Formula  Space group  Case  Functional  Result
SiC  P63mc  silicon recoil atom, 4H, one of the inequivalent lattice sites of the polytype, 4 bonded C neighbours, 192-atom cell, T = 0 K, recoil direction ≈3° off [11-20], 37° off the direction to a bonded neighbour, passing 0.2 Å from the Si atom 3.1 Å ahead  r2SCAN molecular dynamics  greatest kinetic energy of any other atom (after a recoil of 35.7 eV) 8.4 eV; greatest kinetic energy of any other atom (after a recoil of 42.8 eV) 11.5 eV; greatest kinetic energy of any other atom (after a recoil of 51.4 eV) 15.5 eV; greatest kinetic energy of any other atom (after a recoil of 56.3 eV) 18.2 eV; greatest kinetic energy of any other atom (after a recoil of 61.6 eV) 20.9 eV
BN  -  boron recoil atom, hexagonal BN structure, bonded to 3 N, 192-atom cell at 0 K, at r2SCAN+rVV10's lattice, kicked about 3° off [10-10], 59° from pointing at a bonded neighbour, on a line that passes 0.1 Å from the N atom 2.9 Å ahead  r2SCAN molecular dynamics  greatest kinetic energy of any other atom (after a recoil of 35.7 eV) 9.8 eV; greatest kinetic energy of any other atom (after a recoil of 42.8 eV) 14.7 eV; greatest kinetic energy of any other atom (after a recoil of 51.4 eV) 20.3 eV; greatest kinetic energy of any other atom (after a recoil of 61.6 eV) 28.3 eV; greatest kinetic energy of any other atom (after a recoil of 67.5 eV) 32.8 eV; greatest kinetic energy of any other atom (after a recoil of 74 eV) 37.4 eV
Si2N2O  -  silicon recoil atom, sinoite-type, c < b < a setting, N_3O_1 site, 200-atom supercell, 0 K, PKA direction ~3° from [001], 12° from a nearest-neighbour bond direction, impact parameter 0.2 Å to the Si atom 4.8 Å ahead  r2SCAN molecular dynamics  greatest kinetic energy of any other atom (after a recoil of 11.9 eV) 5.2 eV; greatest kinetic energy of any other atom (after a recoil of 17.2 eV) 8.1 eV; greatest kinetic energy of any other atom (after a recoil of 20.6 eV) 10.0 eV; greatest kinetic energy of any other atom (after a recoil of 22.6 eV) 11.3 eV; greatest kinetic energy of any other atom (after a recoil of 24.8 eV) 12.6 eV